Crystal; Symmetry; Method; Result
Sr2Ag2ZrS5; C2/m, #12; r2SCAN; "rms displacement of Ag along the a axis at 298 K 0.176 Å; rms vibrational amplitude of Ag in the b direction at 298 K 0.207 Å; √⟨u_c²⟩ of Ag at 298 K 0.157 Å; rms displacement of Sr along the a axis at 298 K 0.119 Å; rms vibrational amplitude of Sr in the b direction at 298 K 0.091 Å; √⟨u_c²⟩ of Sr at 298 K 0.106 Å"
Dy2Co(SO4)2(TeO3)2; P-1; r2SCAN+U; "rms displacement of Dy along the a axis at 298 K 0.084 Å; rms vibrational amplitude of Dy in the b direction at 298 K 0.078 Å; √⟨u_c²⟩ of Dy at 298 K 0.082 Å; rms displacement of Co along the a axis at 298 K 0.083 Å; rms vibrational amplitude of Co in the b direction at 298 K 0.087 Å; √⟨u_c²⟩ of Co at 298 K 0.081 Å"
YCuF6; R-3, #148; r2SCAN; "√⟨u_c²⟩ of Y at 298 K 0.087 Å; square root of the mean-square displacement (MSD) of Y along an axis normal to c at 298 K 0.098 Å; √⟨u_c²⟩ of Cu at 298 K 0.078 Å; square root of the mean-square displacement (MSD) of Cu along an axis normal to c at 298 K 0.087 Å; √⟨u_c²⟩ of F at 298 K 0.129 Å; square root of the mean-square displacement (MSD) of F along an axis normal to c at 298 K 0.127 Å"
Ca2YAgS4; P2/m, #10; r2SCAN; "rms displacement of Ag along the a axis at 298 K 0.233 Å; rms vibrational amplitude of Ag in the b direction at 298 K 0.259 Å; √⟨u_c²⟩ of Ag at 298 K 0.225 Å; rms displacement of Ca along the a axis at 298 K 0.101 Å; rms vibrational amplitude of Ca in the b direction at 298 K 0.093 Å; √⟨u_c²⟩ of Ca at 298 K 0.096 Å"
FeAlO(PO4); P21/c; r2SCAN+U; "rms displacement of P along the a axis at 298 K 0.071 Å; rms vibrational amplitude of P in the b direction at 298 K 0.068 Å; √⟨u_c²⟩ of P at 298 K 0.075 Å; rms displacement of O along the a axis at 298 K 0.099 Å; rms vibrational amplitude of O in the b direction at 298 K 0.090 Å; √⟨u_c²⟩ of O at 298 K 0.095 Å"
Ag3In2(PO4)3; C2/c, #15; r2SCAN; "rms displacement of Ag along the a axis at 298 K 0.133 Å; rms vibrational amplitude of Ag in the b direction at 298 K 0.194 Å; √⟨u_c²⟩ of Ag at 298 K 0.142 Å; rms displacement of In along the a axis at 298 K 0.076 Å; rms vibrational amplitude of In in the b direction at 298 K 0.079 Å; √⟨u_c²⟩ of In at 298 K 0.077 Å"
CsNdTe2; R-3m, #166; r2SCAN+rVV10; "√⟨u_c²⟩ of Cs at 298 K 0.130 Å; square root of the mean-square displacement (MSD) of Cs along an axis normal to c at 298 K 0.157 Å; √⟨u_c²⟩ of Nd at 298 K 0.118 Å; square root of the mean-square displacement (MSD) of Nd along an axis normal to c at 298 K 0.106 Å; √⟨u_c²⟩ of Te at 298 K 0.111 Å; square root of the mean-square displacement (MSD) of Te along an axis normal to c at 298 K 0.113 Å"
Ba2RhNbO6; P63/mmc; r2SCAN; "√⟨u_c²⟩ of O at 298 K 0.083 Å; square root of the mean-square displacement (MSD) of O along an axis normal to c at 298 K 0.083 Å"
Rb2Pt(CN)4 (rubidium platinocyanide); Imma, #74; r2SCAN; "rms displacement of Rb along the a axis at 298 K 0.195 Å; rms vibrational amplitude of Rb in the b direction at 298 K 0.167 Å; √⟨u_c²⟩ of Rb at 298 K 0.179 Å; rms displacement of Pt along the a axis at 298 K 0.182 Å; rms vibrational amplitude of Pt in the b direction at 298 K 0.135 Å; √⟨u_c²⟩ of Pt at 298 K 0.144 Å"
SrTi2O5; Cmcm, #63; r2SCAN; "rms displacement of Sr along the a axis at 298 K 0.070 Å; rms vibrational amplitude of Sr in the b direction at 298 K 0.132 Å; √⟨u_c²⟩ of Sr at 298 K 0.109 Å; rms displacement of Ti along the a axis at 298 K 0.074 Å; rms vibrational amplitude of Ti in the b direction at 298 K 0.076 Å; √⟨u_c²⟩ of Ti at 298 K 0.081 Å"
GaCrV3Se8; R3m; r2SCAN; "√⟨u_c²⟩ of Ga at 298 K 0.087 Å; square root of the mean-square displacement (MSD) of Ga along an axis normal to c at 298 K 0.086 Å; √⟨u_c²⟩ of Cr at 298 K 0.082 Å; square root of the mean-square displacement (MSD) of Cr along an axis normal to c at 298 K 0.088 Å; √⟨u_c²⟩ of V at 298 K 0.097 Å; square root of the mean-square displacement (MSD) of V along an axis normal to c at 298 K 0.084 Å"
CaBe2N2; I4/mcm, #140; r2SCAN; "√⟨u_c²⟩ of Ca at 298 K 0.081 Å; square root of the mean-square displacement (MSD) of Ca along an axis normal to c at 298 K 0.082 Å; √⟨u_c²⟩ of Be at 298 K 0.095 Å; square root of the mean-square displacement (MSD) of Be along an axis normal to c at 298 K 0.065 Å; √⟨u_c²⟩ of N at 298 K 0.111 Å; square root of the mean-square displacement (MSD) of N along an axis normal to c at 298 K 0.063 Å"
BaYAgSe3; Cmcm, #63; r2SCAN+rVV10; "rms displacement of Y along the a axis at 298 K 0.092 Å; rms vibrational amplitude of Y in the b direction at 298 K 0.102 Å; √⟨u_c²⟩ of Y at 298 K 0.089 Å; rms displacement of Se along the a axis at 298 K 0.097 Å; rms vibrational amplitude of Se in the b direction at 298 K 0.101 Å; √⟨u_c²⟩ of Se at 298 K 0.099 Å"
YMnAlS4; Imma; r2SCAN; "rms displacement of Y along the a axis at 298 K 0.100 Å; rms vibrational amplitude of Y in the b direction at 298 K 0.083 Å; √⟨u_c²⟩ of Y at 298 K 0.102 Å; rms displacement of Mn along the a axis at 298 K 0.118 Å; rms vibrational amplitude of Mn in the b direction at 298 K 0.131 Å; √⟨u_c²⟩ of Mn at 298 K 0.115 Å"
Na4TiO4; P-1; r2SCAN; "rms displacement of Na along the a axis at 298 K 0.112 Å; rms vibrational amplitude of Na in the b direction at 298 K 0.110 Å; √⟨u_c²⟩ of Na at 298 K 0.114 Å; rms displacement of Ti along the a axis at 298 K 0.077 Å; rms vibrational amplitude of Ti in the b direction at 298 K 0.076 Å; √⟨u_c²⟩ of Ti at 298 K 0.083 Å"
LiMnPO4 (lithium manganese(II) phosphate); Cmcm, #63; r2SCAN+U; "rms displacement of P along the a axis at 298 K 0.065 Å; rms vibrational amplitude of P in the b direction at 298 K 0.065 Å; √⟨u_c²⟩ of P at 298 K 0.071 Å; rms displacement of O along the a axis at 298 K 0.089 Å; rms vibrational amplitude of O in the b direction at 298 K 0.085 Å; √⟨u_c²⟩ of O at 298 K 0.086 Å"
RbC2O2; C2/m, #12; r2SCAN; "rms displacement of Rb along the a axis at 298 K 0.174 Å; rms vibrational amplitude of Rb in the b direction at 298 K 0.147 Å; √⟨u_c²⟩ of Rb at 298 K 0.153 Å; rms displacement of C along the a axis at 298 K 0.161 Å; rms vibrational amplitude of C in the b direction at 298 K 0.118 Å; √⟨u_c²⟩ of C at 298 K 0.148 Å"
Li2O; Pnma; r2SCAN; "rms displacement of Li along the a axis at 298 K 0.110 Å; rms vibrational amplitude of Li in the b direction at 298 K 0.115 Å; √⟨u_c²⟩ of Li at 298 K 0.111 Å; rms displacement of O along the a axis at 298 K 0.080 Å; rms vibrational amplitude of O in the b direction at 298 K 0.085 Å; √⟨u_c²⟩ of O at 298 K 0.085 Å"
CaLa2F8; C2/m; r2SCAN; "rms displacement of Ca along the a axis at 298 K 0.094 Å; rms vibrational amplitude of Ca in the b direction at 298 K 0.092 Å; √⟨u_c²⟩ of Ca at 298 K 0.081 Å; rms displacement of La along the a axis at 298 K 0.083 Å; rms vibrational amplitude of La in the b direction at 298 K 0.067 Å; √⟨u_c²⟩ of La at 298 K 0.080 Å"
monoclinic barium carbonate; -; r2SCAN; "rms displacement of Ba along the a axis at 298 K 0.098 Å; rms vibrational amplitude of Ba in the b direction at 298 K 0.095 Å; √⟨u_c²⟩ of Ba at 298 K 0.104 Å; rms displacement of C along the a axis at 298 K 0.101 Å; rms vibrational amplitude of C in the b direction at 298 K 0.097 Å; √⟨u_c²⟩ of C at 298 K 0.109 Å"
ordered NaMgAs0.5P0.5; P4mm, #99; r2SCAN; "√⟨u_c²⟩ of Na at 298 K 0.129 Å; square root of the mean-square displacement (MSD) of Na along an axis normal to c at 298 K 0.199 Å; √⟨u_c²⟩ of Mg at 298 K 0.117 Å; square root of the mean-square displacement (MSD) of Mg along an axis normal to c at 298 K 0.094 Å; √⟨u_c²⟩ of As at 298 K 0.098 Å; square root of the mean-square displacement (MSD) of As along an axis normal to c at 298 K 0.096 Å"
CaMg2SbN; P4/mmm; r2SCAN; "√⟨u_c²⟩ of Ca at 298 K 0.073 Å; square root of the mean-square displacement (MSD) of Ca along an axis normal to c at 298 K 0.082 Å; √⟨u_c²⟩ of Mg at 298 K 0.116 Å; square root of the mean-square displacement (MSD) of Mg along an axis normal to c at 298 K 0.104 Å; √⟨u_c²⟩ of Sb at 298 K 0.113 Å; square root of the mean-square displacement (MSD) of Sb along an axis normal to c at 298 K 0.075 Å"
K2SbB3O8; P2_1/c, #14; r2SCAN; "rms displacement of B along the a axis at 298 K 0.076 Å; rms vibrational amplitude of B in the b direction at 298 K 0.081 Å; √⟨u_c²⟩ of B at 298 K 0.088 Å; rms displacement of O along the a axis at 298 K 0.090 Å; rms vibrational amplitude of O in the b direction at 298 K 0.100 Å; √⟨u_c²⟩ of O at 298 K 0.113 Å"
GaCrS3; Pnma; r2SCAN; "rms displacement of Ga along the a axis at 298 K 0.107 Å; rms vibrational amplitude of Ga in the b direction at 298 K 0.088 Å; √⟨u_c²⟩ of Ga at 298 K 0.101 Å; rms displacement of Cr along the a axis at 298 K 0.090 Å; rms vibrational amplitude of Cr in the b direction at 298 K 0.077 Å; √⟨u_c²⟩ of Cr at 298 K 0.085 Å"
CaGe; Cmcm; r2SCAN; "rms displacement of Ca along the a axis at 298 K 0.095 Å; rms vibrational amplitude of Ca in the b direction at 298 K 0.095 Å; √⟨u_c²⟩ of Ca at 298 K 0.095 Å; rms displacement of Ge along the a axis at 298 K 0.096 Å; rms vibrational amplitude of Ge in the b direction at 298 K 0.093 Å; √⟨u_c²⟩ of Ge at 298 K 0.086 Å"
CoSnS; P2_1/c, #14; r2SCAN; "rms displacement of Co along the a axis at 298 K 0.061 Å; rms vibrational amplitude of Co in the b direction at 298 K 0.061 Å; √⟨u_c²⟩ of Co at 298 K 0.061 Å; rms displacement of Sn along the a axis at 298 K 0.070 Å; rms vibrational amplitude of Sn in the b direction at 298 K 0.068 Å; √⟨u_c²⟩ of Sn at 298 K 0.070 Å"
Rb2BeF4 (rubidium fluoroberyllate); Pnma, #62; r2SCAN; "rms displacement of F along the a axis at 298 K 0.142 Å; rms vibrational amplitude of F in the b direction at 298 K 0.155 Å; √⟨u_c²⟩ of F at 298 K 0.153 Å"
BaCe(CO3)2F; R-3m; r2SCAN+U; "√⟨u_c²⟩ of O at 298 K 0.123 Å; square root of the mean-square displacement (MSD) of O along an axis normal to c at 298 K 0.107 Å; √⟨u_c²⟩ of F at 298 K 0.096 Å; square root of the mean-square displacement (MSD) of F along an axis normal to c at 298 K 0.214 Å"
Y2Be2FeSi2O10; P21/c; r2SCAN+U; "rms displacement of Y along the a axis at 298 K 0.065 Å; rms vibrational amplitude of Y in the b direction at 298 K 0.064 Å; √⟨u_c²⟩ of Y at 298 K 0.061 Å; rms displacement of Be along the a axis at 298 K 0.067 Å; rms vibrational amplitude of Be in the b direction at 298 K 0.073 Å; √⟨u_c²⟩ of Be at 298 K 0.069 Å"
CrB-type ZrAl; -; r2SCAN; "rms displacement of Zr along the a axis at 298 K 0.071 Å; rms vibrational amplitude of Zr in the b direction at 298 K 0.070 Å; √⟨u_c²⟩ of Zr at 298 K 0.077 Å; rms displacement of Al along the a axis at 298 K 0.100 Å; rms vibrational amplitude of Al in the b direction at 298 K 0.074 Å; √⟨u_c²⟩ of Al at 298 K 0.067 Å"
Ca5Mn4O9; Cm, #8; r2SCAN+U; "rms displacement of Ca along the a axis at 298 K 0.072 Å; rms vibrational amplitude of Ca in the b direction at 298 K 0.068 Å; √⟨u_c²⟩ of Ca at 298 K 0.071 Å; rms displacement of Mn along the a axis at 298 K 0.081 Å; rms vibrational amplitude of Mn in the b direction at 298 K 0.089 Å; √⟨u_c²⟩ of Mn at 298 K 0.082 Å"
Sr2Ag2SbP; P-6m2; r2SCAN+rVV10; "√⟨u_c²⟩ of P at 298 K 0.122 Å; square root of the mean-square displacement (MSD) of P along an axis normal to c at 298 K 0.091 Å"